DFT-HSE06 predicts that the point defect H_i in zinc-blende SiGe in F-43m (an ordered alloy, charge 0, spin 1/2, about C3v symmetry, nucleus: Ge with 4 Si at 2.40 to 2.42 Å, 4.0 Å from the atom with the most spin, mean of 3 alike) (remark: this charge is never the stable one; probably depends on the cell's size; sensitive to the k-mesh; the isotropic part lacks core polarization) has an isotropic component of the germanium-73 hyperfine tensor of -3.11 MHz and a ⁷³Ge dipolar hyperfine constant T (A∥ = a_iso + 2T) of -1.79 MHz.